DFT results

According to r2SCAN+rVV10, Bi2PaRb2S6 [C2/m] has a mean Bader charge (Rb) of 0.82 e, a mean Bader charge (Bi) of 1.38 e, a mean Bader charge (Pa) of 2.23 e and a mean Bader charge (S) of -1.11 e.
According to r2SCAN+rVV10 shifted to the HSE06 gap, SnCl4·2H2O [Pbcn] has a refractive index at long wavelengths of 1.71, an electronic permittivity of 2.94, a refractive index at 589 nm of 1.74, a birefringence at long wavelengths of 0.103, a birefringence at 589 nm of 0.109 and a Abbe number of 38.
At the r2SCAN+rVV10 level, AgFr2I6Sb [Fm-3m] shows an electron effective mass of 0.21 electron masses.
At the r2SCAN+rVV10 shifted to the HSE06 gap level, Br6InNaZr [P-31c] shows a refractive index at 589 nm (across c) of 2.29 and a refractive index at 589 nm (along c) of 2.34.
At the r2SCAN meta-GGA level, NiRh3Y2 [R-3m] shows a volume of 17 Å³ per atom.
According to r2SCAN meta-GGA, Cu2MgRh4S8 [R-3m] has an electron mass (in the ab plane) of 0.63 m_e and an electron mass (along c) of 0.57 m_e.
At the r2SCAN+U level, YbMn4Cm3O12 [Pm] shows a mean Bader charge (Yb) of 2.09 e, a mean Bader charge (Mn) of 1.80 e, a mean Bader charge (Cm) of 2.12 e and a mean Bader charge (O) of -1.31 e.
At the r2SCAN meta-GGA level, InNi8Sc3 [R3m] shows a resistivity times mean free path along worst axis of 17.3 ×10⁻¹⁶ Ω m².
According to r2SCAN meta-GGA, Co2NiCu [P4mm] has a permittivity at 633 nm (ε1) of -13 and a permittivity at 633 nm (ε2) of 16.
At the r2SCAN meta-GGA level, Ag4Ge3InSr2 [P-4m2] shows a mean Bader basin volume (Sr) of 19.7 Å³, a mean Bader basin volume (Ag) of 22.9 Å³, a mean Bader basin volume (In) of 23.5 Å³ and a mean Bader basin volume (Ge) of 23.5 Å³.
At the r2SCAN meta-GGA level, IrMo6N2Ni3 [P21] shows a mean Bader basin volume (Mo) of 12.9 Å³, a mean Bader basin volume (Ni) of 12.0 Å³, a mean Bader basin volume (Ir) of 17.8 Å³ and a mean Bader basin volume (N) of 8.3 Å³.
At the r2SCAN meta-GGA level, B20 GeRu [P213] shows a quadrupole coupling size (Ge) of 41.4 MHz and a highest NQR line (Ge) of 6.90 MHz.